Calculated properties

Li$_{2}$CuSb (space group F$\bar{4}$3m)
functional: GW (G0W0 from PBE)
calculated electronic band gap: 0.8 eV

CGeSi$_{4}$ (space group P3m1)
functional: PBE
ΔH$_{f}$: 0.4 eV per atom

ScPb$_{2}$TaO$_{6}$ (space group Pmm2), biaxially strained by +2% in the (001) plane, cell otherwise fixed
functional: PBEsol
electron band mass: 0.32 m_e

α-cristobalite silicon(IV) oxide (space group P4$_{1}$2$_{1}$2), -1.5% strain along [001], no Poisson relaxation
functional: PBE
strain-induced change in total energy: 0.762 meV/atom
σ$_{uniaxial}$ (tensile > 0): -0.684 GPa

MoGeSi (space group I4mm), -1.5% (001) biaxial strain
functional: PBEsol
strain along the (001) plane normal: 0.708 %

RbCdGeAs$_{2}$ (space group P$\bar{1}$)
functional: PBE
electron band mass: 0.34 m_e

ScIn$_{2}$P$_{2}$As (space group P$\bar{6}$m2)
functional: r2SCAN+D3(BJ)
DOS within ~0.2 eV of E$_{F}$: 0.079 states/eV per atom

Mg10GaBi (space group C2)
functional: PBE+D3(BJ)
remark: doubtful: the k-mesh, or the interpolation on it, may be too coarse
DOS within ~0.4 eV of E$_{F}$: 0.416 states/eV per atom